Simulation summary

Formula & Symmetry & System & Theory & Remark & Result & experiment \\
\hline
ordered Cd$_{0.5}$Hg$_{0.5}$BeS$_2$ & P3m1, trigonal & (11$\bar{2}$0) facet, 7.5 Å thick & PBE0@PBE & - & E$_{vac}$ − E$_{CBM}$ 3.33 eV & - \\
Ga$_3$Al$_2$NP$_4$ & R3m, rhombohedral & - & SevenNet-0 (machine-learned potential) & - & second-order elastic constant C$_{44}$ 31.12 GPa; Poisson's ratio from the Hill-averaged bulk and shear moduli 0.335; Vickers hardness H$_V$ from an empirical formula 4.729 GPa & - \\
ordered GaTe$_{0.5}$Se$_{0.25}$S$_{0.25}$ & P3m1, trigonal & $\mathrm{Sn_{Ga}}$ defect (site 4 of 4), substituted fraction x = 1/16 & PBE+D3(BJ) & - & lattice parameter a 3.917 angstrom; unit cell dimension c 16.20 angstrom; avg. dopant–NN distance (4 neighbors) 2.761 angstrom; volume change per atom 1.181 % & - \\
InAlO$_3$ & P6$_3$/mmc, hexagonal & $\mathrm{V_{O}}^{0}$ defect (3-fold site), supercell size: 30 atoms & DFT (PBEsol) & - & calculated widest band gap in the vicinity of the Fermi level 0.879 eV; calculated HOMO-LUMO gap 0.879 eV & - \\
NaCoZr$_2$F$_{11}$ & C2/m, monoclinic & - & DFT (PBE) & - & calculated HOMO-LUMO gap 0.717 eV & - \\
Zr2CN & P4/mmm & (110) surface, 9.3 Å film & RPBE & - & work function Φ 2.81 eV & - \\
Si4CGe3 & Cm & (010) surface, 7.3 Å film & DFT (PBEsol) & doubtful: it includes the strain energy of another functional's geometry & surface energy σ 0.97 J/m² & - \\
NiMg & Pm-3m & (110) surface, 12.8 Å film & DFT (PBE) & - & work function Φ 3.91 eV & - \\
zinc monoxide & - & - & HSEsol & - & calculated energy band gap 2.41 eV & band gap = 3.37 eV (wurtzite, bulk) \\
PdAg$_3$ & I4/mmm, tetragonal & (100) facet, 6.2 Å thick & DFT (LDA) & doubtful: it includes the strain energy of another functional's geometry & surface energy σ 1.45 J/m² & - \\
anosovite-type tritantalum pentanitride & - & (001) facet, 5.1 Å thick & HSE06@PBE & - & calculated energy band gap 1.82 eV & - \\
PdNi & C2/m, monoclinic & (001) facet, 13.0 Å thick & DFT (LDA) & doubtful: it includes the strain energy of another functional's geometry & surface energy σ 2.45 J/m² & - \\